Simulation summary

## MgPb2SSe2 (space group #164)
DFT-r2SCAN results
atomic volume: 25.5 Å³ per atom

## Pb4ZnS5 (space group I4)
DFT-PBEsol results
E_form: -0.53 eV atom⁻¹

## La2AuO2 (space group #139)
DFT-r2SCAN results
atomic volume: 21.2 Å³ per atom

## MgTe (space group F-43m)
DFT-PBEsol results
E_form: -0.82 eV atom⁻¹
experimental value: MgTe (phase not stated): formation enthalpy = -50 kcal/mol (298 K)